Simulation summary

orthorhombic (Pca2_1) Hf0.5Zr0.5O2(001) ferroelectric capacitor with O-terminated RuO2(100) electrodes at zero bias, 8 cation planes thick, ordered alloy, rutile RuO2 strained to fit the film, abrupt single-domain model, polarization counted from cubic fluorite, with 1 O removed for each outermost cation at its top interface, polarized toward the top interface | spin-polarized r2SCAN+rVV10 on geometries relaxed without spin (remark: the same calculation in HSE06 missed its lab check; an electrode reconstructed) | electron barrier (interface that the polarization points away from) 3.56 eV | electron barrier (interface that the polarization points toward) 2.28 eV | hole barrier (interface that the polarization points away from) 1.06 eV | hole barrier (interface that the polarization points toward) 2.34 eV